First-principles data

gallium(III) nitride (GaN), boron atom occupying a gallium lattice site, most favourable atomic arrangement for each defect charge
functional: DD-r2SCAN
remark: not checked against measurements
relaxation volume at charge +1, Fermi level at the top of the valence band: -6.2 Å^3
relaxation volume for q = +1, E_F at the CBM: -0.2 Å^3
biaxial strain coefficient of the formation energy ((001) plane, tensile strain positive) in charge state +1, Fermi energy at the valence-band maximum: 216 meV/%
strain coefficient of the formation energy for uniaxial stress along [100], tension positive, charge state q = +1, E_F = VBM: 73 meV/%

diamond (carbon), zinc on a lattice site, most favourable atomic arrangement for each defect charge
functional: DD-r2SCAN
relaxation volume at charge -2, Fermi level at the top of the valence band: 10.6 Å^3
relaxation volume for q = -2, E_F at the CBM: 8.8 Å^3
biaxial strain coefficient of the formation energy ((001) plane, tensile strain positive) in charge state -2, Fermi energy at the valence-band maximum: -551 meV/%
strain coefficient of the formation energy for uniaxial stress along [110], tension positive, charge state q = -2, E_F = VBM: -273 meV/%

Mo5Si3 (I4/mcm), Mo on Si's site, the 8h Si site
functional: r²SCAN
defect relaxation volume (192-site supercell): 5.4 Å^3
minimum interatomic distance between the defect atom and Mo: 2.50 Å
displacement of the Mo defect atom from its site center: 0.19 Å
Bader charge of the Mo defect atom: 0.04 e

beta-Si3N4 (P63/m), interstitial O, in the lowest form on its migration path
functional: HSE06
remark: a rival form or path lies close; not checked against measurements
relaxation volume at charge -2, Fermi level at the top of the valence band: 3.8 Å^3
relaxation volume for q = -2, E_F at the CBM: -0.7 Å^3

Al3Ti (I4/mmm), Al on Ti's site, D022 structure
functional: r²SCAN
defect relaxation volume (108-site supercell): 1.8 Å^3
Bader charge of the Al antisite atom: 0.11 e

titanium disilicide (TiSi2) (Fddd, #70), iron atom occupying a silicon lattice site, axes labelled so that c > b > a
functional: r²SCAN
defect relaxation volume (192-site supercell): 2.3 Å^3
minimum interatomic distance between the defect atom and Si: 2.52 Å
displacement of the Fe defect atom from its site center: 0.11 Å
Bader charge of the Fe defect atom: -0.09 e
m_loc(Fe defect), sign relative to the total moment of the cell: 2.71 Bohr magnetons

MgO (Fm-3m), interstitial F, in the lowest form on its migration path
functional: DD-r2SCAN
remark: not checked against measurements
relaxation volume at charge +1, Fermi level at the top of the valence band: 14.4 Å^3
relaxation volume for q = +1, E_F at the CBM: 24.8 Å^3

vanadium disilicide (VSi2) (P6_222, #180), aluminum atom occupying a vanadium lattice site
functional: r²SCAN
defect relaxation volume (243-site supercell): 4.2 Å^3
minimum interatomic distance between the defect atom and Si: 2.55 Å
Bader charge of the Al defect atom: 2.13 e

alpha-aluminium oxide, carbon atom occupying an aluminum lattice site, most favourable atomic arrangement for each defect charge
functional: DD-r2SCAN
remark: not checked against measurements
relaxation volume ΔV_rel of the 0 charge state: -0.3 Å^3

gallium(III) arsenide (GaAs), aluminum interstitial, minimum-energy geometry along the jump path
functional: r²SCAN
remark: a rival form or path lies close; this method missed its lab check
relaxation volume at charge +1, Fermi level at the top of the valence band: 20.5 Å^3
relaxation volume for q = +1, E_F at the CBM: 38.3 Å^3

4H-carborundum, nitrogen interstitial, minimum-energy geometry along the jump path
functional: PBEsol
remark: a rival form or path lies close; not checked against measurements
relaxation volume ΔV_rel of the 0 charge state: 11.2 Å^3

elemental silver (Ag), titanium–vacancy pair, minimum-energy geometry along the jump path
functional: RPBE
remark: a rival form or path lies close; the same calculation in PBEsol missed its lab check
Ω_rel: -5.1 Å^3

monoclinic hafnium dioxide, selenium atom occupying an oxygen lattice site, most favourable atomic arrangement for each defect charge
functional: DD-r2SCAN
remark: not checked against measurements
relaxation volume at charge -1, Fermi level at the top of the valence band: 9.6 Å^3
relaxation volume for q = -1, E_F at the CBM: 8.4 Å^3

alpha-quartz SiO2 (P3221), vacancy of Si, in its lowest form at each charge
functional: HSE06
remark: depends on the cell's size; not checked against measurements
relaxation volume ΔV_rel of the 0 charge state: -20.7 Å^3
rate of change of formation energy with (001) in-plane biaxial tensile strain at charge 0: -41 meV/%
dE_f/dε for uniaxial stress ∥ [100] (ε > 0 in tension, q = 0, min. over orientations): -97 meV/%
highest slope of formation energy vs. tensile strain among defect orientations, uniaxial stress along [100], charge 0: 85 meV/%

rutile stannic oxide, indium interstitial, minimum-energy geometry along the jump path
functional: PBEsol
remark: a rival form or path lies close; not checked against measurements
relaxation volume at charge +3, Fermi level at the top of the valence band: 17.3 Å^3
relaxation volume for q = +3, E_F at the CBM: 43.1 Å^3

hexagonal lanthanum(III) oxide (P-3m1, #164), tungsten interstitial, minimum-energy geometry along the jump path
functional: r²SCAN
remark: not checked against measurements
relaxation volume at charge +2, Fermi level at the top of the valence band: 9.1 Å^3
relaxation volume for q = +2, E_F at the CBM: 9.7 Å^3